DFT results

Formula & Space group & System & Method & Remark & Result \\
\hline
3C-carborundum & - & Al$_{C}$ center, with the pure elements as reservoirs & HSE06 & not checked against measurements & formation energy with the Fermi level at midgap 7.47 eV; stable charge state q at midgap E$_F$ 1 e; formation energy E$_f$ of the defect with charge +4 for a Fermi level at the top of the valence band 4.39 eV; formation energy E$_f$ of the defect with charge +3 for a Fermi level at the top of the valence band 4.72 eV; formation energy E$_f$ of the defect with charge +2 for a Fermi level at the top of the valence band 5.45 eV; formation energy E$_f$ of the defect with charge +1 for a Fermi level at the top of the valence band 6.36 eV \\
elemental tantalum (Ta) & Im$\bar{3}$m & free-standing 0.5 nm thick (100) film, 3 atomic layers, 300 K, current along [001] & PBEsol on rescaled r2SCAN geometries & not checked against measurements & Sharvin conductance per unit width with E$_F$ shifted by -0.2 eV 8.58 G₀/nm; Sharvin conductance per unit width with E$_F$ shifted by -0.1 eV 8.11 G₀/nm; Sharvin conductance per unit width with E$_F$ shifted by +0.1 eV 5.72 G₀/nm; Sharvin conductance per unit width with E$_F$ shifted by +0.2 eV 4.18 G₀/nm \\
thermal ALD of Ru on Ru(10-15) from Ru(dmbd)(CO)3, then N2H4 & - & doses: 10 Pa for 2 s then 100 Pa for 10 s, with 5 s purges, dmbd: 2,3-dimethylbutadiene & a mean-field microkinetic model on optB88-vdW//rev-vdW-DF2 (worse than guessing on published processes) & this model missed its lab check; every site acts as a step edge in the model; the model has no sink for the precursor's carbon, so any that stays limits growth; no growth of Ru, with solid C favoured; that may be false, as this functional puts deposition too far uphill & net growth per cycle (GPC) of Ru at 100 °C 0.00 atoms/nm²; net growth per cycle (GPC) of Ru at 200 °C 0.00 atoms/nm²; net growth per cycle (GPC) of Ru at 300 °C 0.15 atoms/nm² \\
a-InGaO (In:Ga = 2:1) & - & O atom (bonded to 2 In and 1 Ga; 3.26 Å from the defect) at an O vacancy (charge 0; the missing O was bonded to 2 In and 1 Ga; nearest metals In at 1.5 Å, In at 1.8 Å, Ga at 1.9 Å, Ga at 3.5 Å and In at 3.6 Å) & r²SCAN & not checked against measurements; a learned potential made the glass; with the core hole its sign may differ & O 1s XPS binding energy shift (initial-state approximation) referenced to the mean of all O sites in the defect-free film 0.32 eV; initial-state O 1s core-level binding energy shift relative to the same atom in the defect-free structure 0.01 eV \\
amorphous In-Ga-Zn-O (In:Ga:Zn = 1:1:2) & - & H atom (neighbours Ga at 1.61 Å (which has 3 O); nearest O at 2.63 and 2.90 Å) at an O vacancy holding one H (charge 0; as H on metal; the missing O was bonded to 1 In, 1 Ga and 2 Zn; nearest metals Ga at 1.8 Å, Zn at 2.3 Å, In at 2.5 Å, Zn at 2.5 Å and Ga at 3.4 Å) & LAK on r2SCAN geometries & not checked against measurements; a learned potential made the glass; this form is never the stable one in HSE06 & isotropic ¹H HFCC 36.9 MHz; ¹H A-tensor principal value (smallest by absolute value) 29.5 MHz; ¹H A-tensor principal value (middle by absolute value) 30.1 MHz; principal value of A(¹H) with the largest magnitude 51.1 MHz \\
amorphous In2O3 & - & O atom (neighbours In at 2.07 Å (which has 4 O), In at 2.11 Å (5 O), In at 2.16 Å (6 O); 2.58 Å from the defect) at an O vacancy (charge 0; the missing O was bonded to 3 In; nearest metals In at 1.7 Å, In at 2.1 Å, In at 2.3 Å, In at 3.3 Å and In at 4.0 Å) & HSE06 ΔSCF on r2SCAN geometries & not checked against measurements; a learned potential made the glass; the structure isn't a minimum in HSE06; it may ionize in a larger cell & O 1s core-level binding energy shift relative to the O average in the defect-free film -0.19 eV \\
elemental silicon (Si) & Fd$\bar{3}$m & ordered alloy with Sn on 1 of 32 Si sites, neutral Si31Sn cell of symmetry I-43m, in shear on (111) along [11-2], other stresses relaxed & r²SCAN & - & length of the most stretched Si–Sn bond at 0% shear strain 2.539 angstrom; length of the most stretched Si–Sn bond at 1.4% shear strain 2.543 angstrom; length of the most stretched Si–Sn bond at 3.5% shear strain 2.548 angstrom; length of the most stretched Si–Sn bond at 7% shear strain 2.554 angstrom; length of the most stretched Si–Sn bond at 10.5% shear strain 2.560 angstrom; length of the most stretched Si–Sn bond at 14% shear strain 2.570 angstrom \\
a-HfO$_2$ slab with 6.7 surface OH per nm² & - & MoO2Cl2 adsorbed on a full inhibitor layer of acetylacetone (enol) (bound by Hacac + OH* → C5H7O2* + H2O; 3.3 per nm²), 1.19 nm² cell & r2SCAN+rVV10 & not checked against measurements; one patch of a glass that a learned potential made & molecular adsorption energy (negative if bound) -0.67 eV \\
amorphous InGaZnO$_4$ surface with OH at an areal density of 6.9 nm⁻² & - & surface O atom (bonded to 2 Zn, and to Al of the adsorbate; 0.1 Å below the adsorbate-free surface's top heavy atom) beside the adsorbed product of the step O-AlMeCl* + H2O → O-AlCl(OH)* + CH4 (earlier: AlMe2Cl monomer binds at O-H and loses Me as CH4), coverage 0.86 per nm² & PBEsol ΔSCF on r2SCAN+rVV10 geometries & its lab check passed, but had no case like this; one small patch, and a learned potential made the glass; the surface is metastable, as it has a lower form; the product may have lower forms & E$_B$(O 1s) (adsorbate-free surface E$_{vac}$ = 0, calibrated to one experimental line) 535.16 eV; XPS chemical shift of O 1s from the substrate component 0.52 eV \\
gas-phase dissociation GaMeF2 → GaMeF + F & - & - & B2GP-PLYP-D3(BJ)//ωB97X-D3(BJ) & not checked against measurements & BDE at 0 K 5.50 eV \\
indium monoarsenide (InAs) & F$\bar{4}$3m & Ga on In's site at the intrinsic stacking fault on (111), charge 0 & PBEsol on rescaled r2SCAN geometries (VASP) & not checked against measurements & ΔE$_{seg}$ (site adjacent to the fault plane, nearest position, negative = segregation favored) 0.017 eV; E$_{seg}$ at the most stable site near the fault, negative for binding 0.000 eV \\
cadmium(II) sulfide (CdS) & F$\bar{4}$3m & slip by 1/2[1-10] on (111), in the glide set & LDA on r2SCAN geometries & not checked against measurements & γ$_{usf}$ with in-plane atomic positions held fixed and relaxation along the plane normal 2311 mJ/m² \\
gas-phase dissociative electron attachment e⁻ + tBu-dad → (CH3)3CNCHCNC(CH3)3 + H⁻ & - & parent molecule: 1,4-di-tert-butyl-1,4-diazabutadiene & r2SCAN-D4//ωB97X-D3(BJ) & not checked against measurements & thermochemical onset at 0 K 3.03 eV \\
single platinum atom on the (111) face of aluminum & - & - & r2SCAN+rVV10 & - & shortest adatom–Al bond length at the saddle point of the hop with the lowest activation energy 2.32 angstrom; height h at the TS of the most favorable hop, above the top atom of the clean surface 1.51 angstrom; magnitude of the adatom's Hirshfeld spin moment at the transition state of the lowest-barrier hop 0.00 Bohr magnetons \\
gas-phase reaction AlMe2(StBu) → AlMe2 + StBu & - & - & a collision-limit estimate on CCSD(T)//PBE0-D3(BJ) & not checked against measurements & log10(k∞,max/s⁻¹) at 200 °C -23.6; log10(k∞,max/s⁻¹) at 300 °C -16.2; log10(k∞,max/s⁻¹) at 400 °C -10.9 \\
elementary step Si$_2$_ads → 2 Si_ads at the Al-terminated Al$_3$Ta(110) surface & - & - & optB88-vdW//rev-vdW-DF2 & the same calculation in rev-vdW-DF2 missed its lab check & forward activation barrier from the adsorbed reactant 0.72 eV \\
η2-CuAl & C2/m & - & HSE06 & not checked against measurements & ballistic-limit conductance per cross-sectional area, current crossing the (001) plane 0.619 ×10¹⁵ S/m²; ballistic-limit conductance per cross-sectional area, current crossing the (100) plane 0.551 ×10¹⁵ S/m²; ballistic-limit conductance per cross-sectional area, current crossing the (010) plane 0.636 ×10¹⁵ S/m²; ballistic-limit conductance per cross-sectional area, current crossing the (110) plane 0.634 ×10¹⁵ S/m²; ballistic-limit conductance per cross-sectional area, current crossing the (101) plane 0.583 ×10¹⁵ S/m²; ballistic-limit conductance per cross-sectional area, current crossing the (011) plane 0.665 ×10¹⁵ S/m² \\
Si$_{27}$C$_{18}$O$_{45}$H$_{54}$ model of organosilicate glass (SiCOH) with a methyl-to-silicon ratio of 2:3 & - & reaction Si-CH3 + CH3OH → Si-OCH3 + CH4 of one molecule with one Si-CH3 bond, at one 1.83 Å bond picked as typical, with the attacked Si bonded to 3 O and 1 C, and the leaving C to 3 H and 1 Si at angles of 108°, 111° and 113° to the bond & PBE0-D3(BJ) on r2SCAN+rVV10 geometries & not checked against measurements; the glass is a bond-switching model & ΔE(free molecule + empty glass → pre-reaction complex) 0.02 eV \\
wurtzite AlN:Mg,Hf (25 cation% Mg, 25 cation% Hf, substituted only in every second basal plane) & - & stress-free, Al24Mg12Hf12N48 cell, single domain & HSE06 & the same calculation in r2SCAN+rVV10 missed its lab check & piezoelectric strain coefficient d$_{33}$ 20.4 pm/V; piezoelectric strain coefficient d$_{31}$ -7.5 pm/V; piezoelectric strain coefficient d$_{15}$ -4.2 pm/V; clamped-film piezoelectric coefficient d33,f along c 11.09 pm/V \\
Hf$_{0.5}$Zr$_{0.5}$O$_2$ in the tetragonal P42/nmc phase with 12.5% cerium substitution on the cation sublattice & - & stress-free, one quasi-random Hf14Zr14Ce4O64 cell & HSE06 & not checked against measurements & calculated electronic band gap (counting any defect levels) 4.23 eV \\
6.25 cat.% Y-doped tetragonal HfO$_2$ (P42/nmc) with 1.56% compensating plus 3.12% uncompensated vacancies on the O sites & - & stress-free, one quasi-random Hf30Y2O61 cell & r2SCAN+rVV10 & this method missed its lab check; the cell is held, and may deform if free; functionals disagree widely & tr(ε^S)/3 (static, relative) 40.5; smallest principal static relative permittivity, strain-clamped 20.8; intermediate principal value of the clamped static dielectric tensor 45.9; largest principal static dielectric constant at fixed strain 54.9 \\
SiO2 on relaxed Si0.25Ge0.75(001) & - & O atom (bonded to 2 Si at 1.62 to 1.63 Å with an angle of 137°; 5.7 Å into the amorphous SiO2 from the interface) in a stack & HSE06 & one small model of the interface; the alloy is an ordered stand-in & ground-state IAO charge of O -0.92 e \\
gas-phase negative ion formation via e⁻ + InF$_2$Cl → InF$_2$ + Cl⁻ & - & - & ωB97M-V//ωB97X-D3(BJ) & not checked against measurements & thermochemical onset at 0 K 0.03 eV \\
a-TiO$_2$ slab with 4.1 surface OH per nm² & - & bis(ethylbenzene)molybdenum adsorbed, 1.46 nm² cell, gas at 10 Pa & transition-state theory on HSE06-D3(BJ)//r2SCAN+rVV10 & not checked against measurements; an electron probably moves on adsorption; one patch of a glass that a learned potential made; the adsorbed molecule is an ion & log10 of the fractional coverage of physisorbed or chemisorbed intact molecules in equilibrium with the gas at 250 °C, not counting reactions 0.0 \\